Crystal  Case  Theory  Remark  Bader atomic charge q(Rh) in the electronic ground state [e]  Bader charge on Rh in the core-hole state, including the charge of the hole [e]
pristine Rh(111)  surface Rh atom (bonded to H and 9 Rh, and to S of the adsorbate; 0.1 Å above the adsorbate-free surface's top heavy atom) beside reacted EtSH (split into C2H5S (on Rh) and H (on Rh)), coverage 1.01 × 10¹⁴ cm⁻²  r2SCAN on r2SCAN+rVV10 geometries  other products may be lower  0.06  -0.06